Calculated properties

r2SCAN+rVV10 run on a-SiO2 with 4.1 surface OH sites per nm², band of the rock of CH3 bonded to Si (the 2nd highest in wavenumber of 3 such; one mode per cell) at the reacting site after the step O-H* + SiMe3(NMe2) → O-SiMe2(NMe2)* + CH4, cell area 1.5 nm² (remark: such values missed their lab check in r2SCAN+rVV10; one small patch, and a learned potential made the glass; noisy force constants; the product may have lower forms) finished: vibrational frequency in the harmonic approximation = 753 cm⁻¹, harmonic frequency with H replaced by D = 582 cm⁻¹
PBEsol run on Si(100)-(2×1):H with one H bonded to each Si of every dimer, band of the twist of CH2 bonded to C and Si (mixed with the rock of CH3 bonded to C; the lower in wavenumber of 2 such; one mode per cell) at the reacting site after the step Si-H* + Si(nPr)Cl3 → Si-Si(nPr)Cl2* + HCl, cell area 1.2 nm² (remark: the product may have lower forms) finished: vibrational frequency in the harmonic approximation = 962 cm⁻¹